First-principles data

BeIn₂Po₄ in I-4, No. 82 was studied in HSE06 hybrid DFT, where its theoretical minimum direct band gap equals 0.86 eV and its theoretical band-gap energy (incl. SOC) equals 0.00 eV. CsCaTiF6 in C2/m was studied in r²SCAN+U, where its size of the Ca NMR quadrupolar coupling C_Q equals 3.13 MHz and its highest pure quadrupole resonance frequency of calcium equals 0.657 MHz. the zirconium cobalt boride ZrCo₃B in Pm-3m, No. 221 was studied in r2SCAN meta-GGA, where its formation energy from the elements equals -0.27 eV/atom. Within r2SCAN meta-GGA, SrPd₂Pt₃ intermetallic in P6/mmm, No. 191 is found to have a reflectivity at 450 nm of 63 %, a reflectivity at 550 nm of 64 %, a reflectivity at 633 nm of 64 % and a reflectivity at 650 nm of 65 %. Within r2SCAN meta-GGA, Zr₄MoIn₃ intermetallic in P4/mmm, No. 123 is found to have a shear modulus of elasticity of 34.6 GPa, an E-modulus of 93.5 GPa, a Poisson ratio (ν) of 0.35, a theoretical density of 7.80 g/cm^3, an inverse volume compressibility of 104 GPa and a universal anisotropy index A^U of 1.4. Bi₂SiO₅ in C2/c, No. 15 was studied in r2SCAN meta-GGA, where its C11 equals 68.5 GPa, its C12 equals 7.5 GPa, its C13 equals 44.6 GPa, its C22 equals 136 GPa, its C23 equals 29.0 GPa and its C33 equals 79.3 GPa. LiMoBr6 in C2/m was studied in r²SCAN+U+rVV10, where its formation energy from the elements equals -0.76 eV/atom. pyrochlore Tm₂Sn₂O₇ was studied in r2SCAN meta-GGA, where its number of 2p electrons per oxygen atom in filled states equals 5.0 and its occupied O 2p band center relative to the valence band maximum equals -2.20 eV. the zirconium rhodium telluride Zr₆RhTe₂ in P-62m, No. 189 was studied in r2SCAN meta-GGA, where its CIELAB lightness equals 79, its a* (CIELAB colour) equals 0.00, its yellowness (b*) equals 4 and its CIELAB chroma C* equals 4. Li2AmF6 in P-31m was studied in r2SCAN meta-GGA, where its V/N equals 11.8 A^3/atom. Ti₄C₂AsP in P-6m2, No. 187 was studied in r2SCAN meta-GGA, where its Ti–C nearest-neighbor distance equals 2.17 Å, its Ti–P nearest-neighbor distance equals 2.50 Å and its Ti–As nearest-neighbor distance equals 2.61 Å. Sc₅Rh₆Zn intermetallic in Immm, No. 71 was studied in r2SCAN meta-GGA, where its average net Bader charge per Sc atom equals 1.57 e, its average net Bader charge per Rh atom equals -1.34 e and its average net Bader charge per Zn atom equals 0.21 e.